Computed values

r2SCAN meta-GGA predicts that Mo₁₂NbTa (R3̄, rhombohedral) (under biaxial strain of -0.75% in the (0001) plane) has a relative change in the (0001) interplanar spacing of 0.773 %. DFT (PBEsol) gives In₃Cu₂Ti₃ (P6̄2m, hexagonal) (under biaxial strain of -0.8% in the (0001) plane) a relative change in the (0001) interplanar spacing of 0.953 %. HSE06 hybrid DFT predicts that Zn₂Cd₅Se₇ (R3m, rhombohedral) (under biaxial strain of +1% in the (0001) plane) has a relative change in the (0001) interplanar spacing of -0.771 %. rVV10 predicts that W2VSe4Te2 (P3m1) (-3% biaxial strain in the (0001) plane) has a relative change in the (0001) interplanar spacing of 1.833 %. r2SCAN meta-GGA predicts that AlNb₃N₂ (P6₃/mmc, hexagonal) (under biaxial strain of -1% in the (0001) plane) has a relative change in the (0001) interplanar spacing of 0.942 %. r²SCAN+rVV10 gives Ge₂Bi₂S₅ (P3̄m1, trigonal) (under biaxial strain of +2.4% in the (0001) plane) a relative change in the (0001) interplanar spacing of -2.200 %. HSE06+D3 predicts that Sn₂HfSe₆ (R3̄, rhombohedral) (under biaxial strain of +2% in the (0001) plane) has a relative change in the (0001) interplanar spacing of -1.399 %. HSE06+D3 predicts that Ga₂InTeSe₂ (P3m1, trigonal) (under biaxial strain of +1% in the (0001) plane) has a relative change in the (0001) interplanar spacing of -0.686 %. r2SCAN meta-GGA gives WTa₂N₃ (P3, trigonal) (under biaxial strain of -4.5% in the (0001) plane) a relative change in the (0001) interplanar spacing of 3.443 %. HSE06 hybrid DFT gives Rb₃SbF₆ (R3, rhombohedral) (under biaxial strain of +1% in the (0001) plane) a relative change in the (0001) interplanar spacing of -0.903 %. DFT (PBEsol) predicts that CuCrO2 (P63/mmc) (-1.5% biaxial strain in the (0001) plane) has a relative change in the (0001) interplanar spacing of 0.889 %. r2SCAN meta-GGA predicts that LaB₄C₄ (P6̄m2, hexagonal) (under biaxial strain of +1.2% in the (0001) plane) has a relative change in the (0001) interplanar spacing of -0.279 %. r2SCAN meta-GGA gives Hf₄N₃ (R3̄m, rhombohedral) (under biaxial strain of +3% in the (0001) plane) a relative change in the (0001) interplanar spacing of -1.798 %. HSE06+D3 predicts that PtSnZrS₆ (P3m1, trigonal) (under biaxial strain of +1% in the (0001) plane) has a relative change in the (0001) interplanar spacing of -0.784 %. r2SCAN meta-GGA gives Ge₅Si₈C (R3m, rhombohedral) (under biaxial strain of -1% in the (0001) plane) a relative change in the (0001) interplanar spacing of 0.377 %. r2SCAN meta-GGA predicts that SnSiO4 (P312) (+1.5% biaxial strain in the (0001) plane) has a relative change in the (0001) interplanar spacing of -0.887 %. HSE06 hybrid DFT gives SrAsH (R3m, rhombohedral) (under biaxial strain of +0.75% in the (0001) plane) a relative change in the (0001) interplanar spacing of -0.563 %. r2SCAN meta-GGA predicts that InNi₂PdSb (P3m1, trigonal) (under biaxial strain of +3% in the (0001) plane) has a relative change in the (0001) interplanar spacing of -1.714 %. r2SCAN meta-GGA gives TaZr₃C₂N₂ (R3̄m, rhombohedral) (under biaxial strain of +2% in the (0001) plane) a relative change in the (0001) interplanar spacing of -1.328 %. r2SCAN meta-GGA predicts that Ga₂B₅N₆P (R3m, rhombohedral) (under biaxial strain of -1% in the (0001) plane) has a relative change in the (0001) interplanar spacing of 0.322 %. r2SCAN meta-GGA gives PbPd₂ (P6₃/mmc, hexagonal) (under biaxial strain of +1% in the (0001) plane) a relative change in the (0001) interplanar spacing of -0.730 %. HSE06 hybrid DFT predicts that Ni₂AgIO₆ (R3, rhombohedral) (under biaxial strain of -1% in the (0001) plane) (remark: not the ground state) has a relative change in the (0001) interplanar spacing of 0.861 %. r2SCAN meta-GGA gives Ga₅InP₂Sb₄ (P3m1, trigonal) (under biaxial strain of +0.75% in the (0001) plane) a relative change in the (0001) interplanar spacing of -0.293 %. DFT (PBEsol) gives NiTa₈C₄S₈ (R3̄m, rhombohedral) (under biaxial strain of +1% in the (0001) plane) a relative change in the (0001) interplanar spacing of -0.773 %. r2SCAN meta-GGA gives Al₂Cu₃AgIr₂ (R3m, rhombohedral) (under biaxial strain of -1% in the (0001) plane) a relative change in the (0001) interplanar spacing of 0.654 %. r2SCAN meta-GGA predicts that Ca3PdGa3Ge2 (P-62m) (+1% biaxial strain in the (0001) plane) has a relative change in the (0001) interplanar spacing of -0.582 %. HSE06 hybrid DFT predicts that rocksaline WMgN₂ (under biaxial strain of +1% in the (0001) plane) has a relative change in the (0001) interplanar spacing of -0.323 %. HSE06+D3 predicts that Al₂Ga₆Se₅S₃ (P3m1, trigonal) (under biaxial strain of +3% in the (0001) plane) has a relative change in the (0001) interplanar spacing of -1.413 %. HSE06 hybrid DFT gives CdNa₄As₂ (R3̄m, rhombohedral) (under biaxial strain of -1.2% in the (0001) plane) a relative change in the (0001) interplanar spacing of 0.383 %. r2SCAN meta-GGA gives Co₁₂Mo₂WTa (P6̄m2, hexagonal) (under biaxial strain of -1% in the (0001) plane) a relative change in the (0001) interplanar spacing of 0.747 %. r²SCAN+rVV10 predicts that Sc₆SeTe₈ (P3m1, trigonal) (under biaxial strain of -1% in the (0001) plane) has a relative change in the (0001) interplanar spacing of 0.618 %. HSE06 hybrid DFT gives 87R-carborundum (under biaxial strain of +2.4% in the (0001) plane) a relative change in the (0001) interplanar spacing of -0.455 %.